First-principles data

compound, case, method, remark, result
F on O's site in amorphous InGaZnO4, "at an O site originally bonded to Ga at 1.93 Å, Zn at 1.95 Å, Ga at 1.97 Å, Fermi level at the conduction band minimum, against ½F2 and ½O2", HSE06 (relaxed in HSE06), a learned potential made the glass; not checked against measurements; one site in one model, formation energy (charge +1) -1.65 eV
amorphous gallium zinc oxide (Ga:Zn = 5:1 in atomic ratio) with interstitial fluorine, "fluoride site at q = -1, F–Ga bond lengths 1.96 and 2.00 Å, Fermi level at the CBM, referenced to ½F2", HISS, a learned potential made the glass; not checked against measurements; one site in one model, formation energy (charge -1) -4.09 eV